Calculated properties

crystal	system	method	remark	result
surface reaction CH2CH_ads → CH2_ads + CH_ads at the Al/Ru-terminated (110) surface of RuAl	-	harmonic transition-state theory on r2SCAN+rVV10//rev-vdW-DF2	the same calculation in rev-vdW-DF2 missed its lab check on barriers; the slab's lower magnetic state isn't used	log10 of the rate constant of the forward reaction in s⁻¹ at 200 °C 4.1; log10 of the rate constant of the forward reaction in s⁻¹ at 300 °C 5.7; log10 of the rate constant of the forward reaction in s⁻¹ at 400 °C 6.8; log10 of the backward rate constant in site⁻¹ s⁻¹ at 300 °C and unit coverages 1.1
single NH3 molecule on free-standing monolayer hexagonal BN with a four-ring, pyrene-like nanopore of 16 missing atoms, rimmed by 10 atoms each with one H	the relaxed defect's two sides differ, and one is called the upper	r2SCAN+rVV10	-	zero-point energy correction at the permeation transition state relative to the free gas 0.032 eV
clean Ge(111)-2×2 with adatoms	reaction Sb(CH3)3(g) → Sb(CH3)2* + CH3* (dissociative adsorption; Sb(CH3)2 goes to the Ge adatom and CH3 to the Ge rest atom) at an adatom and the nearest rest atom (bare Ge and bare Ge), 1.66 nm² cell	rev-vdW-DF2//r2SCAN+rVV10	r2SCAN+rVV10 missed its lab check on barriers; a higher saddle may lie on the way; a spin crossing wasn't calculated; its electronic state is in doubt	forward reaction barrier from the adsorbed state 1.26 eV; ΔE‡ measured from the infinitely separated reactants 0.67 eV; barrier for the reverse reaction 1.96 eV; overall kinetic barrier (largest cumulative energy climb between any state and a later one) 1.26 eV
uncovered Ir(111) surface	reaction Cu(acac)2 → Cu(acac)* + acac* (dissociative adsorption), 1.02 nm² cell	RPBE//r2SCAN+rVV10	r2SCAN+rVV10 missed its lab check on barriers; a higher saddle may lie on the way; a lower path may exist; crowded by its periodic images; the saddle covers only a later part of the step; the saddle covers only part of the step	barrier for the reverse reaction 0.52 eV